Simulation summary

Q: What does PBEsol ΔSCF on r²SCAN+rVV10 geometries give for a surface N atom (bonded to H and 2 Si; 0.3 Å below the adsorbate-free surface's top heavy atom; one of 2 alike) beside reacted SiH3(NiPr2) (split into C6H14NSi (on N and Si), H (on Si) and 2 × H (on N)) on bare β-Si3N4(0001) (coverage 0.67 per nm²) (remark: its lab check passed, but had no case like this; the surface is metastable, as it has a lower form; other products may be lower)?
A: The N 1s binding energy (referenced to the vacuum level of the adsorbate-free surface, calibrated to one measured line) is 403.28 eV and the binding energy offset of the nitrogen 1s photoemission peak from the substrate's own peak is 0.47 eV.

Q: What does r²SCAN ΔSCF on r²SCAN+rVV10 geometries give for an N atom (bonded to 2 H and C, and to Si of the surface) of intact adsorbed tBuNH2 on pristine NiSi(010) in the Pnma setting with b as the smallest lattice parameter (θ = 0.89 nm⁻²) (remark: its lab check passed, but had no case like this; the thin slab distorts; the surface is metastable, as it has a lower form)?
A: The N 1s core-level binding energy relative to E_F (calibrated against one experimental peak) is 400.61 eV.

Task: estimate the PBEsol ΔSCF on r²SCAN+rVV10 geometries result for a surface N atom (bonded to 2 H, and to Si of the adsorbate; donating an H bond to N; 1.3 Å above the adsorbate-free surface's top heavy atom) beside reacted Si2H6 (split into H5NSi (with NH2 from the slab, with no bond to the surface) and SiH3 (on Si)) on (NH2 + H)/Si(100)-(2×1) (one pair per dimer, all NH2 on one side of the row) (θ = 0.85 nm⁻²) (remark: its lab check passed, but had no case like this; other products may be lower).
Answer: N 1s binding energy (referenced to the vacuum level of the adsorbate-free surface, calibrated to one measured line) 402.37 eV

Q: What does PBEsol ΔSCF on r²SCAN+rVV10 geometries give for an N atom (in C2H8N, which has no bond to the surface; bonded to 2 H and 2 C; donating 2 H bonds to O) of reacted HNMe2 (turned into C2H8N (with H from the slab, with no bond to the surface)) on low quartz SiO2(10-10) with 7.6 vicinal hydroxyls per nm² (θ = 0.76 nm⁻²) (remark: its lab check passed, but had no case like this; other products may be lower)?
A: The N 1s binding energy (referenced to the vacuum level of the adsorbate-free surface, calibrated to one measured line) is 407.08 eV.

Q: What does r²SCAN ΔSCF on r²SCAN+rVV10 geometries give for an N atom (in H3N2; bonded to 2 H and N, and to Ti of the surface) of the adsorbed product of the step N2H4 → NHNH2* + H* (N2H4 dissociates at a bond to H) on bare rutile TiO2(110) (coverage 0.87 per nm²) (remark: the product may have lower forms)?
A: The N 1s binding energy (referenced to the vacuum level of the adsorbate-free surface, calibrated to one measured line) is 406.40 eV.

Task: estimate the PBEsol ΔSCF on r²SCAN+rVV10 geometries result for an N atom (in C2H8NSi; bonded to 2 C and Si, and to Al of the surface) of reacted SiH3(NMe2) (split into C2H8NSi (on Al and N) and H (on Al)) on clean (10-10)-oriented AlN surface (θ = 1.08 nm⁻²) (remark: its lab check passed, but had no case like this; other products may be lower).
Answer: N 1s binding energy (referenced to the vacuum level of the adsorbate-free surface, calibrated to one measured line) 404.94 eV and binding energy offset of the nitrogen 1s photoemission peak from the substrate's own peak 3.59 eV

Task: estimate the r²SCAN ΔSCF on r²SCAN+rVV10 geometries result for an N atom (in C12H30MoN4; bonded to 2 C and Mo, and to W of the surface) of reacted Mo(NtBu)2(NMe2)2 (split into C10H24MoN3 (on W) and C2H6N (on W)) on uncovered (110) face of tungsten (θ = 0.67 nm⁻²) (remark: its lab check passed, but had no case like this; other products may be lower).
Answer: N 1s core-level binding energy relative to E_F (calibrated against one experimental peak) 398.03 eV

Task: estimate the HSE06 ΔSCF on r²SCAN+rVV10 geometries result for an N atom (in a molecule with no bond to the surface; bonded to H, C and N; donating an H bond to O) of intact adsorbed 1,2,4-triazole on hydroxylated α-Al2O3(0001) surface with 15.3 bridging OH groups per nm² (θ = 0.73 nm⁻²).
Answer: N 1s binding energy (referenced to the vacuum level of the adsorbate-free surface, calibrated to one measured line) 405.50 eV

Task: estimate the PBEsol ΔSCF on r²SCAN+rVV10 geometries result for an N atom (bonded to 2 C and Si) of intact adsorbed SiH2(NMe2)2 on a-HfO2 functionalized with OH at 6.7 groups/nm² (θ = 0.84 nm⁻²) (remark: its lab check passed, but had no case like this; one small patch, and a learned potential made the glass).
Answer: N 1s binding energy (referenced to the vacuum level of the adsorbate-free surface, calibrated to one measured line) 403.47 eV

Task: estimate the PBEsol ΔSCF on r²SCAN+rVV10 geometries result for an N atom (bonded to 2 H and N, and to Ge of the surface) of intact adsorbed N2H4 on clean Ge(100)-p(2×2) surface with asymmetric dimers (θ = 0.78 nm⁻²).
Answer: N 1s binding energy (referenced to the vacuum level of the adsorbate-free surface, calibrated to one measured line) 406.39 eV

Q: What does PBEsol ΔSCF on r²SCAN+rVV10 geometries give for an N atom (bonded to 2 C and Hf, and to Mo of the surface) of intact adsorbed HfCp(NMe2)3 on uncovered (110) face of molybdenum (θ = 0.89 nm⁻²) (remark: its lab check passed, but had no case like this; partly dissociated, with a bond stretched by over 18%)?
A: The N 1s core-level binding energy relative to E_F (calibrated against one experimental peak) is 398.65 eV.

Q: What does r²SCAN ΔSCF give for an added N atom (bonded to 2 Hf at 2.01 to 2.08 Å and 2 Zr at 2.07 to 2.40 Å; 4.0 Å into the orthorhombic Hf0.5Zr0.5O2 from the electrode's outer plane that the polarization points towards) at N on O's site (4.0 Å into the orthorhombic Hf0.5Zr0.5O2 from the electrode's outer plane that the polarization points towards) in a stack of TiN(111)/orthorhombic Hf0.5Zr0.5O2/TiN(111) stack with 5.6 additional O atoms per nm² (remark: atoms' shifts narrowly missed their lab check; one small model of the interface; the oxide has a head-to-head domain wall)?
A: The N 1s BE (vs. E_F, calibrated to one measured line) is 396.73 eV and the N 1s core-level shift (CLS) referenced to the mean binding energy within the electrode in the absence of the defect is -0.24 eV.